Calculated properties

Sn3TiS5Se3 [P1], Vac_S^{0} center (site 3 of 5), 24-atom cell | r2SCAN+D3(BJ) | average outward relaxation of the first-neighbor shell around the defect: 0.042 Å | maximum change in position of a host atom: 0.519 Å
Zn3Au4Ni [P4/mmm], Vac_Au^{0} center (next to 6 Au, 4 Ni and 4 Zn), 32-atom cell, from the pure elements | HSE (remark: doubtful: it includes the strain energy of another functional's geometry) | formation energy E_f: 1.04 eV
Sc8CN3S3 [R-3m] | HSE | density of states N(E) averaged over approximately EF ± 0.4 eV: 0.291 states/eV per atom
VBaO3Cl [Pnma], Se_Cl center, 1 in 8 | r2SCAN+rVV10 | M_tot per cell: 1 μB | maximum atom-resolved spin moment: 0.705 μB
ordered Hf0.5Zr0.25Ti0.25Se2 [P2/m], nanosheet, 1 layer | DFT-LDA (remark: doubtful: the gap is so narrow that the bands may be crossed or inverted) | calculated minimum vertical band gap: 0.081 eV
MnO2 (manganese dioxide), film with its surfaces parallel to the (001) planes, about 10 Å thick | r²SCAN (remark: not the ground state) | maximum atom-resolved spin moment: 2.675 μB
Mo3S3SeTe2 [Cm] | r2SCAN+rVV10 | hole effective mass mh* harmonically averaged over directions: 1.051 m₀
WTaS2Se2, Vac_S^{0} center (next to 2 Ta and 1 W) in a sheet, 36-atom cell, from the pure elements | SevenNet-l3i5 (machine-learned potential) | formation energy E_f: 2.55 eV